Within SevenNet-l3i5 (machine-learned potential), Hf₂VRu (No. 123) (remark: not the ground state) is found to have a heat of formation of -0.46 eV per atom.
Within r2SCAN+D3(BJ), Sr₃BPO₃ (No. 194) is found to have a heat of formation of -2.61 eV per atom.
Within r2SCAN+SOC, SnGe₆C (No. 6) is found to have a heat of formation of 0.34 eV per atom.
Within PET-MAD-S 1.6 (machine-learned potential), BaSnF₆ (No. 225) is found to have a heat of formation of -3.31 eV per atom.
Within GGA-PBEsol, Lu₂Ni₂Al (No. 71) is found to have a heat of formation of -0.58 eV per atom.
La₂AgNiSb₂ (No. 187) was studied in HSE (remark: doubtful: it includes the strain energy of another functional's geometry), where its heat of formation equals -0.94 eV per atom.
ScGaO₃ (No. 167) was studied in r²SCAN, where its heat of formation equals -2.80 eV per atom.
Within r2SCAN+rVV10, SnInAsSe (P3m1) is found to have a heat of formation of -0.35 eV per atom.